First-principles data

Compound, Space group, System, Theory, Remark, Result
Al1 Ga2 N5 Sc2, #12, -, mBJ, -, electron effective mass m* 0.61 m_0
Cd2 Mg1 Se3, #156, +3% uniaxial strain along [1-100], r2SCAN0, -, calculated VBM–CBM gap 2.90 eV
Rb4 S4 Sn1, #215, -, PET-MAD-S 1.6 (machine-learned potential), -, longitudinal sound velocity vl (polycrystalline) 3.194 km s⁻¹; aggregate shear-wave velocity VS 1.896 km s⁻¹; Debye temperature from elastic wave velocities 192.9 K
Mo1 S2 Te2 Ti1, #187, -1.5% biaxial strain in the (0001) plane, PBE+D3(BJ), -, cell parameter a 3.350 Å; c 12.55 Å; crystallographic density Dx 6.304 g/cc; mean nearest-neighbour distance 2.572 Å; shortest S–neighbor distance in the first coordination shell 2.439 Å; d_max from S to its first coordination shell 2.439 Å
ScIn4Al3N8, Pm, -, DFT (PBEsol), -, mh* (harmonic average over directions) 0.592 m_0
S1 Se1 Sn1, -, "2D sheet, +6% biaxial strain in its plane", r2SCAN+D3(BJ), doubtful, conduction band minimum below the vacuum level 5.31 eV
RbTlBi2O4, C2, -2% uniaxial strain along [100], PBE+D3(BJ), -, mh* (harmonic average over directions) 2.137 m_0
Al1 Ga1 Mg3 O6, #160, -, r2SCAN meta-GGA, -, cell parameter a 3.178 Å; c 40.70 Å; crystallographic density Dx 3.716 g/cc; mean nearest-neighbour distance 1.936 Å; shortest Al–neighbor distance in the first coordination shell 2.045 Å; d_max from Al to its first coordination shell 2.048 Å
Sn4Se5S3, Cm, +1.5% uniaxial strain along [001], PBE+D3(BJ), doubtful, electron effective mass m* 0.44 m_0
stannic oxide, #137, -, AM05, doubtful: the cell is unstable against strain in DFT, C11 259.9 GPa; C12 237.8 GPa; C13 76.22 GPa; C33 212.6 GPa; C44 -7.15 GPa
C6 Nb1 Ta3 Ti2, #5, at 10 GPa, MACE-MPA-0 (machine-learned potential), -, atomic volume 10.6 Å^3/atom
Ge1 Mg1 O4 Zn1, #74, -, DFT (PBE), doubtful: it includes the strain energy of another functional's geometry, ΔHf -1.83 eV atom⁻¹